DFT results

At the HISS level, the (112̄0) surface plane of Al₄NP₃ (No. 160) (7.4 Å film) shows a theoretical smallest direct gap of 2.849 eV.
At the PBEsol level, Rh₈Ni (No. 139) shows a density of states within about 0.2 eV of the Fermi level of 1.518 states/eV per atom.
At the r2SCAN+rVV10 level, Fe substituting for Ni (site 1 of 2) in Ti6Ni7Al16 (Fm-3m) (1 in 7) shows a substitution energy of 1.05 eV.
At the rev-vdW-DF2 level, the (110) surface plane of TiNb₂CN₂ (No. 139) (6.5 Å film) shows a work function of 3.46 eV.
At the SCAN+rVV10 level, a neutral missing nitrogen atom (VN) in TiNb₃CN₃ (No. 221) (32-atom cell, from the pure elements) (remark: doubtful: it includes the strain energy of another functional's geometry) shows a defect formation energy of 2.10 eV.
At the PBEsol level, phosphorus at the sulfur position (PS) in Cu₂InAlSSe₃ (No. 1) (1 in 4) shows a theoretical widest gap near the Fermi level of 0.357 eV and a theoretical gap between filled and empty levels of 0.000 eV.
According to vdW-DF2, magnesium at the gold position (MgAu) in FrAu₃Se₂ (No. 164) (1 in 18) has a substitution energy of -0.05 eV.
At the r2SCAN level, the (11-20) surface of Hf4C2AsS (P-6m2) (5.0 Å film) shows a density of states within about 0.2 eV of the Fermi level of 0.467 states/eV per atom.
At the HSEsol level, a freestanding sheet of Pt₂SSe₃ (remark: doubtful) shows an electron affinity of 4.45 eV.
At the r2SCAN level, Sb substituting for Co in Co3Si (P63/mmc) (1 in 18) shows a substitution energy of 2.11 eV.
According to PBEsol, a neutral interstitial nitrogen atom (Nᵢ) in Mg₁₄GaSn (No. 187) (32-atom cell, from the pure elements) has a defect formation energy of -1.49 eV.
According to r2SCAN+D3(BJ), the (101) surface plane of Mg₂Zr₂Zn (No. 139) (9.3 Å film) has a surface energy of 1.91 J/m².
At the r2SCANh level, lanthanum at the zirconium position (LaZr) in Sr₂ZrPbO₆ (No. 14) (1 in 4) shows a theoretical widest gap near the Fermi level of 3.097 eV, a theoretical gap between filled and empty levels of 0.000 eV, a net spin moment of the cell of 1 μB and a largest spin moment on one atom of 0.145 μB.
According to PBEsol, the (010) surface of Pd5NiGeSi2 (Amm2) (11.3 Å film) has a density of states within about 0.2 eV of the Fermi level of 0.267 states/eV per atom.
At the r2SCAN level, MgHgZn₂S₄ (No. 160) shows a mean electron mass of 0.18 electron masses.
According to r2SCAN, Y₂MgZn₂₃ (No. 8) has a density of states within about 0.4 eV of the Fermi level of 0.212 states/eV per atom.
At the r2SCAN+SOC level, the (010) surface plane of Rh₅Al (No. 65) (11.4 Å film) shows a density of states within about 0.2 eV of the Fermi level of 1.095 states/eV per atom.
At the PBEsol level, the (001) surface plane of IrSbTe (No. 198) (9.6 Å film) shows an electron affinity of 4.64 eV.
At the PBEsol level, a neutral Co vacancy (6-fold site) in Ba2La2Co4O11 (Pmmm) (38-atom cell) shows a density of states within about 0.4 eV of the Fermi level of 0.639 states/eV per atom, a spin polarisation near the Fermi level of -65.78 %, a net spin moment of the cell of 13.25 μB and a largest spin moment on one atom of 1.738 μB.
At the rev-vdW-DF2 level, the (001) surface of ScZrGe (P4/nmm) (15.0 Å film) (remark: doubtful: it includes the strain energy of another functional's geometry) shows a surface energy of 1.09 J/m².
At the PBEsol level, a neutral Se vacancy in Ba2CdSe2F2 (P-4m2) (28-atom cell, from the pure elements) shows a defect formation energy of 2.93 eV.
According to SG4, the (100) surface plane of RbZnInAs₂ (No. 12) (20.2 Å film) has an electron affinity of 3.30 eV.
According to MACE-MPA-0 (machine-learned potential), a neutral missing magnesium atom (VMg) in Mg₂Pt₃Pd₈ (No. 2) (26-atom cell, from the pure elements) has a defect formation energy of 3.26 eV.
According to r2SCAN, zinc at the aluminum position (ZnAl) in purple plague (AuAl₂) (No. 225) (1 in 16) has a lattice constant a of 6.007 Å, a mean distance from the doped site to its 4 nearest neighbours of 2.637 Å and a change in volume per atom of 0.089 %.